{"formula": "gas-phase dissociative ionization e⁻ + SH(NMe2) → S(NMe2) + H⁺ + 2 e⁻", "xc": "PBE0-D3(BJ)//ωB97X-D3(BJ)", "remark": "not checked against measurements", "thermochemical threshold at 0 K [eV]": 16.42}
{"formula": "HCOOH* + Cl* → HCOO* + HCl* step on the (321) surface of Mo", "xc": "harmonic transition-state theory on rev-vdW-DF2", "remark": "this method missed its lab check on barriers", "log10(kf/s⁻¹) at 200 °C, per site at unit coverages": -1.6, "log10(kf/s⁻¹) at 300 °C, per site at unit coverages": 1.0, "log10(kf/s⁻¹) at 400 °C, per site at unit coverages": 2.8, "log10 of the reverse rate constant in s⁻¹ at 300 °C, per site at unit coverages": 11.2}
{"formula": "gaseous CFClI", "case": "name: chlorofluoroiodomethyl radical", "xc": "CCSD(T)//ωB97X-D3(BJ)", "remark": "not checked against measurements", "vertical ionisation energy (VIE) [eV]": 8.56, "vertical electron affinity [eV]": 0.93, "adiabatic electron affinity Eea [eV]": 2.33, "anion VDE [eV]": 3.32}
{"formula": "clean W(110) surface", "case": "reaction [Cl]* + Hf(NMe2)4 → NMe2* + [Cl]Hf(NMe2)3 (Hf(NMe2)4 = tetrakis(dimethylamido)hafnium) at a full inhibitor layer of chlorotrimethylsilane (bound by SiMe3Cl → SiC3H9* + Cl*; 2.0 per nm²), 1.48 nm² supercell", "xc": "rev-vdW-DF2//r²SCAN+rVV10", "remark": "not checked against measurements; from a constrained structure, not a true saddle", "apparent barrier (transition state vs. separated reactants) [eV]": 0.60, "activation barrier from the adsorbed state [eV]": 1.43}
{"formula": "free-standing (-111) slab of monoclinic (P21/c) ZrO2 with 5 cation layers", "case": "surface loading of 6 H2O for every 44 Å² of each face", "xc": "LDA on r²SCAN+rVV10 geometries", "remark": "not checked against measurements; some molecules are loosely bound and turn easily; sensitive to the arrangement of H", "magnitude of the vacuum-level step across the film [eV]": 0.01}
{"formula": "clean Cu(111) surface", "case": "tetrakis(dimethylamido)zirconium adsorbed on a full inhibitor layer of acetic acid (bound by AcOH → C2H3O2* + ½ H2; 6.7 per nm²), 1.48 nm² supercell", "xc": "r²SCAN+rVV10", "remark": "not checked against measurements", "adsorption energy for molecular (undissociated) adsorption, negative if favourable [eV]": -0.59}
{"formula": "monoclinic (P21/c) HfO2 with Al on 6.25% of the cation sites, compensating vacancies on 1.56% of the O sites and uncompensated vacancies on 3.12% of the O sites", "case": "stress-free, one quasi-random Hf30Al2O61 cell", "xc": "DFT-LDA", "remark": "not checked against measurements", "mean strain-clamped static permittivity, electronic plus ionic": 17.3, "one third of the trace of the optical dielectric tensor": 5.29, "lowest principal static dielectric constant at constant strain": 14.3, "intermediate principal value of the clamped static dielectric tensor": 17.8, "maximum principal static dielectric constant, strain-clamped": 19.8}
{"formula": "hydrogenated amorphous silicon carbide (SiC:H) with 42% H (modelled as Si40C44H60)", "case": "reaction Si-H + NH3 → Si-NH2 + H2 of one molecule with one Si-H bond, at one 1.5 Å bond picked for a low product, with the attacked Si bonded to 1 H and 3 C, and the leaving H to 1 Si", "xc": "rev-vdW-DF2 on r²SCAN+rVV10 geometries", "remark": "the same calculation in r2SCAN+rVV10 missed its lab check on reaction energies; the glass is a bond-switching model", "E(reacted glass) + E(gas-phase by-product) − E(pristine glass) − E(gas-phase reactant) [eV]": -0.33}
{"formula": "amorphous Al2O3 with 7.2 OH per nm²", "case": "surface O atom (bonded to H, and to O of the adsorbate; accepting an H bond from O; 0.2 Å above the adsorbate-free surface's top heavy atom) beside reacted atomic O (turned into HO2 (with OH from the slab, on Al)), coverage 0.90 per nm²", "xc": "r²SCAN on r²SCAN+rVV10 geometries", "remark": "one small patch, and a learned potential made the glass; the surface is metastable, as it has a lower form; other products may be lower; less sure, as electrons probably drifted into a level that the hole pulls down", "O Bader charge (core-hole state, incl. hole charge) [e]": -0.43}
{"formula": "Ru(0001) with 25% of its top-layer atoms replaced by Ga", "xc": "r²SCAN+rVV10", "remark": "the slab's magnetism may be an artefact; the added element's arrangement is assumed", "work function [eV]": 4.9}
{"formula": "H interstitial in 1:3:2 (In:Ga:Zn) amorphous In-Ga-Zn oxide", "case": "sample #1, 168 atoms", "xc": "r2SCAN meta-GGA", "remark": "a learned potential made the glass; not checked against measurements", "all-O-site mean energy relative to the global minimum found, q = +1 [eV]": 0.91, "σ(E) across all O sites at charge +1 [eV]": 0.35}
{"formula": "Pd2Si", "sg": "P-62m", "case": "O migration by the interstitial mechanism, in the fastest direction, along [001], under 1 bar each of H2O and H2, as if the solution stayed dilute and no compound formed", "xc": "r²SCAN + harmonic transition-state theory", "remark": "not checked against measurements; one saddle of the network is mostly a move of host atoms, with an assumed prefactor; reaching this path from the most stable site may cost more", "log₁₀[Φ/(atoms m⁻¹ s⁻¹)] at 100 °C": -16.9, "log₁₀[Φ/(atoms m⁻¹ s⁻¹)] at 400 °C": -0.1, "log₁₀[Φ/(atoms m⁻¹ s⁻¹)] at 800 °C": 7.8}
{"formula": "amorphous indium-gallium oxide (1:1 In:Ga)", "case": "O atom (bonded to 3 Ga at 1.88 to 2.08 Å), melt-quench model no. 1, without defects", "xc": "r2SCAN meta-GGA", "remark": "such values missed their lab check; a learned potential made the glass", "¹⁷O quadrupole coupling constant (C_Q) [MHz]": 6.27, "asymmetry parameter of the nuclear quadrupole interaction": 0.33}
{"formula": "structural model 2 of SiO2 on (001)-oriented Si", "case": "O atom (bonded to 2 Si at 1.62 to 1.73 Å with an angle of 126°; 2.3 Å from the defect's centre; 0.4 Å into the Si from the interface) at interstitial H (charge -1; 2.5 Å into the Si from the interface) in a stack", "xc": "HSE06 hybrid DFT", "remark": "one small model of the interface", "ground-state IAO charge of O [e]": -0.93}
{"formula": "gas-phase dissociative electron attachment e⁻ + Co(MeCp)(CO) → Co(CO) + MeCp⁻", "xc": "PBE0-D3(BJ)//ωB97X-D3(BJ)", "remark": "not checked against measurements", "thermochemical threshold at 0 K [eV]": 2.22}
{"formula": "an isolated pair of neutral Y and Os atoms", "case": "lowest electronic state found, classical scattering by the repulsive part of the potential, by centre-of-mass energy", "xc": "scalar-relativistic PBE0", "remark": "not checked against measurements", "σMT(E = 100 eV) [Å²]": 4.77, "σMT(E = 300 eV) [Å²]": 3.23, "σMT(E = 1000 eV) [Å²]": 1.90, "σMT(E = 3000 eV) [Å²]": 1.06}
{"formula": "rutile-type TiO2 with 2 substitutional Y on the Ti sublattice and 1 vacancy on the O sublattice per 12-formula-unit cell", "case": "lowest-energy configuration found, relaxed to zero stress, space group P1, parent rutile axes with a ≤ b", "xc": "DFT-LDA", "remark": "the same calculation in PBEsol on the r2SCAN+rVV10 structure missed its lab check; the rutile cell can't hold a distortion that may lower it", "optical relative permittivity parallel to a": 5.96, "high-frequency dielectric constant along b": 5.99, "c-axis electronic dielectric constant": 6.64}
{"formula": "diamond cubic Si", "sg": "Fd-3m", "case": "Cr on Si's site, neutral, 2 unpaired electrons, 1e20 defects/cm³", "xc": "r²SCAN + T-matrix and Boltzmann transport", "remark": "this method missed its lab check; leaves out scattering by the defect's spin or reorientation", "mean inverse phonon lifetime at 1 THz from defect-induced force-constant changes alone [ns⁻¹]": 0.15, "mean inverse phonon lifetime at 1.5 THz from defect-induced force-constant changes alone [ns⁻¹]": 0.81, "mean inverse phonon lifetime at 2 THz from defect-induced force-constant changes alone [ns⁻¹]": 3.0, "mean inverse phonon lifetime at 3 THz from defect-induced force-constant changes alone [ns⁻¹]": 53, "mean inverse phonon lifetime at 4 THz from defect-induced force-constant changes alone [ns⁻¹]": 160, "mean inverse phonon lifetime at 6 THz from defect-induced force-constant changes alone [ns⁻¹]": 100}
{"formula": "gaseous SeH(SiH3)⁺", "case": "doublet, cation of: hydrido(silyl)selenium", "xc": "ωB97X-D3(BJ)", "Hirshfeld charge on Se [e]": 0.47, "Hirshfeld charge on the terminal H atom bonded to the central Se [e]": 0.13, "Hirshfeld partial charge on the silyl ligand [e]": 0.41, "Hirshfeld spin population on the Se atom": 0.91, "Hirshfeld spin density on the terminal H of the central Se atom": 0.02, "SiH3 group spin population (Hirshfeld)": 0.07}
{"formula": "amorphous SiO2 with 4.1 OH per nm²", "case": "reaction O-H* + HfCp2Cl2 → O-Hf(C5H5)Cl2* + CpH (HfCp2Cl2 = dichlorobis(cyclopentadienyl)hafnium) at a full inhibitor layer of acetic acid (bound by AcOH + OH* → C2H3O2* + H2O; 3.4 per nm²), 1.45 nm² cell", "xc": "rev-vdW-DF2//r²SCAN+rVV10", "remark": "not checked against measurements; a spectator ligand has slipped on or left its metal; one patch of a glass that a learned potential made; the slab has a lower form", "apparent barrier (transition state vs. separated reactants) [eV]": 2.59, "activation barrier from the adsorbed state [eV]": 3.44, "inhibitor-induced shift in transition-state energy (inhibited minus uninhibited surface, each at its best site) [eV]": 2.38, "reaction energy from the separated reactants to the adsorbed products [eV]": 1.39}
{"formula": "O-covered Rh(100) at a coverage of 10.5 O atoms/nm², starting from the clean surface", "case": "reaction H2O(g) → O(surface) + H2(g), 1.15 nm² surface cell", "xc": "RPBE//r²SCAN+rVV10", "remark": "r2SCAN+rVV10 missed its lab check; a rebuilt layer, which a real surface needn't reach", "avg. reaction energy, zero to current coverage [eV]": 1.03}
{"formula": "NTa", "sg": "P-6m2", "case": "carbon at an interstitial site, another low-energy site, C takes the site of one N and kicks it out, C with 6 Ta neighbors and 0.03 Å from the nearest ideal N site, host N off-lattice", "xc": "r²SCAN+rVV10 on rescaled r²SCAN geometries", "remark": "not checked against measurements", "relative energy (above r2SCAN's most stable site, which has C next to 1 N, host N displaced off the lattice sites; without zero-point energy) [eV]": 0.05}
{"formula": "beryllium-doped Hf0.5Zr0.5O2, antipolar orthorhombic phase (Pbca), 3.12% of cation sites doped, 1.56% of oxygen sites vacant as compensation", "case": "zero external stress, random alloy modelled by one Zr16Hf15BeO63 SQS", "xc": "HSE06 on r²SCAN+rVV10 geometries", "remark": "not checked against measurements", "ΔE_HOMO relative to the polar Pca2_1 phase, aligned at the anions [eV]": -0.07, "ΔEC relative to the polar Pca21 phase (aligned at the anions) [eV]": 0.03}
{"formula": "rutile TiO2 with 1 Sn for Ti in 8 formula units", "case": "(101) film clamped to the lattice of IrO2, space group P-1, the ideal rutile cell's axes, single domain at 0 K and fixed strain", "xc": "DFT-LDA", "remark": "the same calculation in r2SCAN+rVV10 missed its lab check; for one orientation of the dopants; undoped rutile TiO2 comes out much too soft", "cross-plane relative permittivity εr from the D–E chord between ±1 MV/cm": 175, "change in out-of-plane polarization from 0 to 1 MV/cm [μC/cm2]": 15.39, "out-of-plane energy storage density at 1 MV/cm [J/cm³]": 6.65}